InGaZnO4 (R3m) with [Si_Ga] = 7.7×10²⁰ cm⁻³ (6.25% of all Ga sites), crystal with Ga and Zn in separate layers, periodic array of neutral dopants, at the undoped r2SCAN lattice, no spin-orbit coupling by r2SCAN (remark: not checked against measurements) → Fermi energy measured from the bottom of the conduction band in the dopant-free host with as many added electrons and a uniform neutralizing background 1.003 eV
P-doped Si3Ge (P-4m2, 0.694% of Si sites substituted, 2.5×10²⁰ cm⁻³), ordered alloy, periodic array of neutral dopants, site beside 4 Si, at the undoped r2SCAN lattice, site symmetry -42m, no spin-orbit coupling by r2SCAN (remark: not checked against measurements; another form is close in energy, and other methods may prefer it; the sampled k-points may miss some valleys) → Fermi energy measured from the bottom of the conduction band in the dopant-free host with as many added electrons and a uniform neutralizing background 0.252 eV
InGaZnO4:W (R3m, 11.1% substitution on the Zn site, [W] = 1.4×10²¹ cm⁻³), crystal with Ga and Zn in separate layers, periodic array of neutral dopants, at the undoped r2SCAN lattice, site symmetry m, no spin-orbit coupling by HSE06 on r²SCAN geometries (remark: not checked against measurements) → Fermi energy measured from the bottom of the conduction band in the dopant-free host with as many added electrons and a uniform neutralizing background 2.001 eV
3C-SiC (F-43m) with Bi on 1.56% of the C sites (7.6×10²⁰ cm⁻³), periodic array of neutral dopants, at the undoped r2SCAN lattice, no spin-orbit coupling by LAK on r²SCAN geometries (remark: not checked against measurements) → Fermi energy measured from the bottom of the conduction band in the dopant-free host with as many added electrons and a uniform neutralizing background 0.411 eV
InP (F-43m) with Te on 6.25% of the P sites (1.2×10²¹ cm⁻³), periodic array of neutral dopants, at the undoped r2SCAN+rVV10 lattice, no spin-orbit coupling by LAK on r²SCAN geometries (remark: not checked against measurements; the sampled k-points may miss some valleys) → EF − EC 0.876 eV
bismuth-doped 3C-SiC (F-43m) with [Bi_C] = 4.5×10²⁰ cm⁻³ (0.926% of that sublattice), periodic array of neutral dopants, at the undoped r2SCAN lattice, no spin-orbit coupling by r2SCAN (remark: not checked against measurements) → Fermi energy measured from the bottom of the conduction band in the dopant-free host with as many added electrons and a uniform neutralizing background 0.305 eV
GaN (P63mc) with O on 6.25% of the N sites (2.7×10²¹ cm⁻³), periodic array of neutral dopants, at the undoped r2SCAN lattice, no spin-orbit coupling by r2SCAN (remark: not checked against measurements; the Fermi level is uncertain) → EF − EC 1.831 eV
P42/mnm phase of SnO2 containing 1.7×10²¹ arsenic atoms per cm³ in place of 6.25% of its tin atoms, periodic array of neutral dopants, at the undoped r2SCAN lattice, no spin-orbit coupling by TASK on r²SCAN geometries (remark: not checked against measurements; the Fermi level is uncertain) → EF − EC 1.249 eV
Bi-doped Si (Fd-3m, 9.2×10²⁰ cm⁻³, 1.85 at.% substitutional Bi), periodic array of neutral dopants, at the undoped r2SCAN lattice, no spin-orbit coupling by TASK on r²SCAN geometries (remark: not checked against measurements) → Fermi energy measured from the bottom of the conduction band in the dopant-free host with as many added electrons and a uniform neutralizing background 0.270 eV
bulk InP (F-43m) in which Se substitutes for 6.25% of the P (N_Se = 1.2×10²¹ cm⁻³), periodic array of neutral dopants, at the undoped r2SCAN+rVV10 lattice, no spin-orbit coupling by LAK on r²SCAN geometries (remark: not checked against measurements) → Fermi level position above the conduction band edge of the undoped host in the rigid-band approximation (RBA) at the same electron count 0.910 eV, DOS at the Fermi level in the rigid-band approximation (undoped host, same electron density) 8.1e+21 per eV per cm³
InGaZnO4:Ge (R3m, 25% substitution on the Ga site, [Ge] = 3.1×10²¹ cm⁻³), crystal with Ga and Zn in separate layers, periodic array of neutral dopants, at the undoped r2SCAN lattice, no spin-orbit coupling by LAK on r²SCAN geometries (remark: not checked against measurements) → Fermi level position above the conduction band edge of the undoped host in the rigid-band approximation (RBA) at the same electron count 1.952 eV, DOS at the Fermi level in the rigid-band approximation (undoped host, same electron density) 3.4e+21 per eV per cm³
β-Ga2O3 (C2/m) with Zr on 8.33% of the Ga sites (3.2×10²¹ cm⁻³), periodic array of neutral dopants, site beside 6 O, at the undoped r2SCAN lattice, no spin-orbit coupling by r2SCAN (remark: not checked against measurements; the Fermi level is uncertain) → EF − EC 1.681 eV
heavily antimony-doped SnO2 (P42/mnm) with 2.08% tin-site substitution (5.7×10²⁰ cm⁻³), periodic array of neutral dopants, at the undoped r2SCAN lattice, no spin-orbit coupling by LAK on r²SCAN geometries (remark: not checked against measurements) → Fermi level position above the conduction band edge of the undoped host in the rigid-band approximation (RBA) at the same electron count 0.861 eV, DOS at the Fermi level in the rigid-band approximation (undoped host, same electron density) 1.2e+21 per eV per cm³
heavily doped β-Ga2O3 (C2/m) in which H occupies 1.67% of the O positions (N_H = 9.5×10²⁰ cm⁻³), periodic array of neutral dopants, site beside 3 Ga (1 of them tetrahedral), at the undoped r2SCAN lattice, site symmetry m, no spin-orbit coupling by TASK on r²SCAN geometries (remark: not checked against measurements; another form is close in energy, and other methods may prefer it) → Fermi level position above the conduction band edge of the undoped host in the rigid-band approximation (RBA) at the same electron count 0.971 eV, DOS at the Fermi level in the rigid-band approximation (undoped host, same electron density) 1.8e+21 per eV per cm³
tellurium-doped 3C-SiC (F-43m) with [Te_C] = 4.5×10²⁰ cm⁻³ (0.926% of that sublattice), periodic array of neutral dopants, at the undoped r2SCAN lattice, no spin-orbit coupling by TASK on r²SCAN geometries (remark: not checked against measurements) → Fermi level position above the conduction band edge of the undoped host in the rigid-band approximation (RBA) at the same electron count 0.501 eV, DOS at the Fermi level in the rigid-band approximation (undoped host, same electron density) 2.9e+21 per eV per cm³
Ia-3 phase of In2O3 with zirconium incorporated at 3.12% of its indium sites (9.5×10²⁰ dopants per cm³), periodic array of neutral dopants, site beside 6 O, at the undoped r2SCAN lattice, site symmetry 2, no spin-orbit coupling by r2SCAN (remark: not checked against measurements; another form is close in energy, and other methods may prefer it) → EF − EC 1.162 eV